calcium thallium nitride (Ca2Tl2N) (P-3m1), wavelength: 633, thickness: 10; r2SCAN+rVV10; chroma: 3; integrated solar absorptance A_sol of an optically flat surface: 42 %; visible light transmittance of a 10 nm thick film: 33 %; width of the photon-energy range with indefinite permittivity: 0.38 eV
ZnPt(CN)4 (I-4m2); r2SCAN meta-GGA; ΔE_f: 0.11 eV/atom
barium aluminum fluoride (BaAl2F8) (I4/mmm); r2SCAN meta-GGA; ΔE_f: -3.96 eV/atom
magnesium fluorosilicate (R-3); r2SCAN meta-GGA; static ε_r: 4.4
LuBi2O4I (P4/mmm); r2SCAN+rVV10; crystal density: 9.11 g/cm^3; decomposition energy (negative if stable): -41 meV/atom; E_coh: 4.94 eV/atom
molybdenum manganese boride (MoMnB2) (Amm2); r2SCAN meta-GGA; ΔE_f: -0.49 eV/atom
KBe4GeAs2 (P4mm); r2SCAN meta-GGA; atomic volume: 17.3 Å³/atom
Cs2Te (Pnma); r2SCAN meta-GGA; crystal density: 4.09 g/cm^3; E_coh: 2.45 eV/atom [observed: density = 4.3 g/cm³ (pycnometric)]
scandium hafnium titanium carbide (ScHf4Ti2C) (P-3m1); r2SCAN meta-GGA; ΔE_f: -0.25 eV/atom
cotunnite-type thoria; DD-r2SCANH with spin-orbit coupling; computed E_g: 5.70 eV [observed: ThO2 (Fm-3m): band gap = 5.75 eV]
Mg7Bi intermetallic (P-3m1); r2SCAN meta-GGA; atomic volume: 24.2 Å³/atom
Ti2Sn intermetallic (P63/mmc); r2SCAN+rVV10, from the optical spectrum; free-carrier plasma frequency ω_p: 1.69 eV
sodium antimonide (Na5Sb4) (I4/mmm); r2SCAN+rVV10; crystal density: 4.19 g/cm^3; decomposition energy (negative if stable): 108 meV/atom; E_coh: 2.23 eV/atom; N(E_F): 0.30 per eV per atom
Ti3Sn4Ge2F24 (P21/c); HSE06 hybrid DFT; computed E_g: 3.98 eV
thallium mercury bromide (Tl3HgBr4) (P4/mmm); r2SCAN+rVV10; atomic volume: 31.9 Å³/atom
ThPo2 (Pnma); r2SCAN meta-GGA; atomic volume: 34.8 Å³/atom
actinium palladium silicide (AcPdSi3) (I4mm); r2SCAN meta-GGA; crystal density: 7.18 g/cm^3; decomposition energy (negative if stable): -8 meV/atom; E_coh: 5.00 eV/atom; N(E_F): 0.23 per eV per atom
SbN2F7 (Cm); r2SCAN+D4; ΔE_f: -1.51 eV/atom
yttrium bismuth copper sulfide (YBiCu2S4) (Pm); r2SCAN meta-GGA; ΔE_f: -0.97 eV/atom
lithium silicide (Li4Si) (I4/m); r2SCAN meta-GGA; net magnetization: 0.00 Bohr magnetons per atom
MgIr3Al2 intermetallic (Cmmm); r2SCAN meta-GGA; ρ(300 K) for 8 nm × 8 nm wire from r2SCAN: 11.7 μΩ·cm; κ_el(300 K): 375 W m-1 K-1
iridium zinc germanide (Ir3Zn2Ge) (P-3m1); a learned potential, quasi-harmonic to first order, on a structure that the potential relaxed and DFT didn't; axial thermal expansivity (1/c)(dc/dT) at 300 K from an ML potential: 9.6 ppm/K
YAuIn intermetallic (P-62m); r2SCAN meta-GGA; net magnetization: 0.00 Bohr magnetons per atom
BaHg2Sn2 intermetallic (I4/mmm), wavelength: 800, thickness: 10; DFT (PBEsol); minimum plasma frequency over polarization directions: 3.76 eV; principal plasma energy ratio ħω_p,mid/ħω_p,max: 1; reflectance (800 nm): 57 %; quasi-static Q_LSPR (−ε_1/ε_2) at 800 nm: 0.00; lightness in CIE L*a*b* colour space: 82; a* (redness/greenness): -1
chalcopyrite BeCN2 (I-42d); r2SCAN meta-GGA; static ε_r: 7.0
RbBS4 (C2/c); r2SCAN+rVV10; atomic volume: 24.7 Å³/atom
double perovskite Ba2ZnMoO6; r2SCAN meta-GGA; net magnetization: 0.00 Bohr magnetons per atom
Li2HgSiTe4 (I-4); HSE06 hybrid DFT; computed E_g: 2.40 eV
BaSrO2 (R-3m); HSE06+D3; computed E_g: 3.92 eV
MgGa2SiN4 (I-42m); r2SCAN, averaged at 300 K; average hole effective mass: 1.24 m₀
lithium niobium tungsten oxide (LiNbWO6) (R3); HSE06 hybrid DFT (remark: without LO-TO splitting); highest Γ-point phonon frequency: 1007 1/cm
barium hafnium tin oxide (Ba9HfSn8O27) (R-3); r2SCAN meta-GGA; electron effective mass: 0.25 m₀